Mg2OS [Pmmn, No. 59], at T = 300 K / DFT-r2SCAN / third- to second-order force ratio F3/F2 in percent at classical thermal displacements: 14 / % of heat-carrying phonon scattering from 4ph processes: 13 / percentage of lattice thermal conductivity from wave-like tunnelling: 5
delafossite cuprous ferrite [R-3m, No. 166], at T = 600 K / r2SCAN+U / third- to second-order force ratio F3/F2 in percent at classical thermal displacements: 27 / % of heat-carrying phonon scattering from 4ph processes: 27 / percentage of lattice thermal conductivity from wave-like tunnelling: 3
BaGaAlO4 [C2, No. 5] / DFT-r2SCAN / piezoelectric stress coefficient e33 maximized over crystal orientation: 0.94 C/m2 / longitudinal piezoelectric d constant maximised over direction: 10.1 pC/N / max. shear d coefficient: 15.3 pC/N / absolute value of the hydrostatic piezoelectric charge coefficient: 6.0 pC/N / maximum longitudinal piezoelectric voltage coefficient: 113 mV m/N / largest electromechanical coupling k_t²: 8.6 %
Ba3Fe2PtO9 [P6_3mc, No. 186] / PBEsol+U (remark: without LO-TO splitting) / ω_max(Γ): 694 1/cm